Simulation summary

| formula | symmetry | system | functional | result |
|---|---|---|---|---|
| Ga$_3$Ni | P4$_2$/mnm, #136 | - | LDA | density of states within about 0.4 eV of the Fermi level 0.410 states/eV per atom |
| MoWLu$_2$ | P4mm, #99 | -3% biaxial strain in the (100) plane | PBEsol+DMFT | largest lasting moment of a d shell in the paramagnet 0.083 μB; largest instantaneous moment of a d shell 1.731 μB; mass enhancement of the quasiparticles 1.032 |
| NbInF$_5$ | Imma, #74 | - | SCAN+rVV10 | density of states within about 0.4 eV of the Fermi level 0.421 states/eV per atom |
| Sn$_4$CuAu$_2$ | R-3m, #166 | - | HSE03+SOC | density of states within about 0.2 eV of the Fermi level 0.357 states/eV per atom |
| Ru$_8$Mn$_4$SbAs$_3$ | Pm-3m, #221 | -2.25% uniaxial strain along [001] | vdW-DF | net magnetic moment 1.00 μB/atom |
| Sn$_4$Ni$_4$Ru$_3$FeMn$_4$ | P-43m, #215 | - | r2SCAN | density 9.367 g/cm³; mean distance to the nearest neighbour 2.624 Å; lattice constant a 6.113 Å; mean distance from the Sn site to its 14 nearest neighbours 2.823 Å |
| Ga$_2$Y$_2$Sc$_3$N$_7$ | R3m, #160 | - | PBEsol | volume 11.5 Å³/atom |
| C$_{12}$H$_{36}$Cl$_{12}$O$_6$S$_6$Tc$_3$ | P-1, #2 | - | LDA | largest spin moment on one atom 2.232 μB |